O vacancy near the interface of amorphous HfO2 on monolayer WS2, at a depth of 5.2 Å in amorphous HfO2 from interface 1, 4-fold coordinated by Hf by r2SCAN+rVV10 (remark: one site in one model; one charge is only metastable; the same calculation in HSE06 missed its lab check) -> Fermi level at the +1/0 charge-state crossover, relative to the monolayer WS2 VBM 1.88 eV